Calculated properties

Compound & Theory & Remark & Result \\
\hline
gas-phase reaction [Ag(NMe2)]2 → 2 Ag(NMe2) & ωB97M-V//PBE0-D3(BJ) & not checked against measurements & ΔH_diss at 298 K 203.1 kJ mol⁻¹; ΔG_rxn at 298 K and 1 bar 147 kJ mol⁻¹; ΔG_rxn at 500 K and 1 bar 107 kJ mol⁻¹; ΔG_rxn at 700 K and 1 bar 68 kJ mol⁻¹ \\
the gas-phase reaction [Pb(OMe)2]2 → 2 Pb(OMe)2 & CCSD(T)//PBE0-D3(BJ) & not checked against measurements & ΔH_diss at 298 K 177.7 kJ mol⁻¹ \\
the gas-phase reaction [Hf(SiH3)4]2 → 2 Hf(SiH3)4 & r²SCAN-D4//PBE0-D3(BJ) & not checked against measurements & ΔH_diss at 298 K 476.0 kJ mol⁻¹ \\
the gas-phase reaction [Zn(NHMe)2]2 → 2 Zn(NHMe)2 & CCSD(T)//PBE0-D3(BJ) & not checked against measurements & ΔH_diss at 298 K 162.1 kJ mol⁻¹ \\
the gas-phase reaction [AlH2(OEt)]2 → 2 AlH2(OEt) & r²SCAN-D4//PBE0-D3(BJ) & not checked against measurements & ΔH_diss at 298 K 252.0 kJ mol⁻¹ \\
gas-phase reaction [CaH2]2 → 2 CaH2 & CCSD(T)//PBE0-D3(BJ) & not checked against measurements & ΔH_diss at 298 K 223.5 kJ mol⁻¹ \\
the gas-phase reaction [Sc(SH)3]2 → 2 Sc(SH)3 & ωB97M(2)//PBE0-D3(BJ) & not checked against measurements & ΔH_diss at 298 K 238.5 kJ mol⁻¹ \\
gas-phase reaction [LiH]2 → 2 LiH & ωB97M(2)//PBE0-D3(BJ) & not checked against measurements & ΔH_diss at 298 K 195.7 kJ mol⁻¹ \\
gas-phase reaction [InCl2(OH)]2 → 2 InCl2(OH) & PBE0-D3(BJ) & not checked against measurements & ΔH_diss at 298 K 211.9 kJ mol⁻¹; reaction entropy at 298 K and 1 bar 204 J/(mol K) \\
gas-phase reaction [InCl2(NEtMe)]2 → 2 InCl2(NEtMe) & PBE0-D3(BJ) & not checked against measurements & ΔH_diss at 298 K 242.4 kJ mol⁻¹; reaction entropy at 298 K and 1 bar 225 J/(mol K) \\
gas-phase reaction [AlMe2Et]2 → 2 AlMe2Et & CCSD(T)//PBE0-D3(BJ) & - & ΔH_diss at 298 K 87.7 kJ mol⁻¹ \\
gas-phase reaction [InMe2F]2 → 2 InMe2F & r²SCAN-D4//PBE0-D3(BJ) & - & ΔH_diss at 298 K 195.2 kJ mol⁻¹ \\
the gas-phase reaction [Zr(OH)4]2 → 2 Zr(OH)4 & r²SCAN-D4//PBE0-D3(BJ) & not checked against measurements & ΔH_diss at 298 K 138.6 kJ mol⁻¹ \\
the gas-phase reaction [B(NEt2)3]2 → 2 B(NEt2)3 & ωB97M-V//PBE0-D3(BJ) & not checked against measurements; the dimer is a loose pair & ΔH_diss at 298 K 35.7 kJ mol⁻¹; ΔG_rxn at 298 K and 1 bar -21 kJ mol⁻¹; ΔG_rxn at 500 K and 1 bar -60 kJ mol⁻¹; ΔG_rxn at 700 K and 1 bar -99 kJ mol⁻¹ \\
the gas-phase reaction [AlHMe2]2 → 2 AlHMe2 & CCSD(T)//PBE0-D3(BJ) & not checked against measurements & ΔH_diss at 298 K 145.0 kJ mol⁻¹ \\
gas-phase reaction [Li(OtBu)]2 → 2 Li(OtBu) & r²SCAN-D4//PBE0-D3(BJ) & not checked against measurements & ΔH_diss at 298 K 236.5 kJ mol⁻¹ \\
gas-phase reaction [Sr(OEt)2]2 → 2 Sr(OEt)2 & r²SCAN-D4//PBE0-D3(BJ) & not checked against measurements & ΔH_diss at 298 K 239.0 kJ mol⁻¹ \\
gas-phase reaction [AlMe2(OMe)]2 → 2 AlMe2(OMe) & CCSD(T)//PBE0-D3(BJ) & not checked against measurements & ΔH_diss at 298 K 247.4 kJ mol⁻¹ \\
gas-phase reaction [RhCl(PF3)2]2 → 2 RhCl(PF3)2 & PBE0-D3(BJ) & not checked against measurements & ΔH_diss at 298 K 224.5 kJ mol⁻¹; reaction entropy at 298 K and 1 bar 226 J/(mol K) \\
gas-phase reaction [SrMe2]2 → 2 SrMe2 & ωB97M-V//PBE0-D3(BJ) & not checked against measurements & ΔH_diss at 298 K 221.5 kJ mol⁻¹; ΔG_rxn at 298 K and 1 bar 169 kJ mol⁻¹; ΔG_rxn at 500 K and 1 bar 133 kJ mol⁻¹; ΔG_rxn at 700 K and 1 bar 98 kJ mol⁻¹ \\
gas-phase reaction [BMe2(NEtMe)]2 → 2 BMe2(NEtMe) & CCSD(T)//PBE0-D3(BJ) & not checked against measurements & ΔH_diss at 298 K 45.7 kJ mol⁻¹ \\
the gas-phase reaction [InMe2(SMe)]2 → 2 InMe2(SMe) & PBE0-D3(BJ) & not checked against measurements & ΔH_diss at 298 K 159.8 kJ mol⁻¹; reaction entropy at 298 K and 1 bar 214 J/(mol K) \\
gas-phase reaction [Ta(OH)5]2 → 2 Ta(OH)5 & r²SCAN-D4//PBE0-D3(BJ) & not checked against measurements & ΔH_diss at 298 K 143.7 kJ mol⁻¹ \\
gas-phase reaction [Sn(OH)4]2 → 2 Sn(OH)4 & CCSD(T)//PBE0-D3(BJ) & not checked against measurements & ΔH_diss at 298 K 124.9 kJ mol⁻¹ \\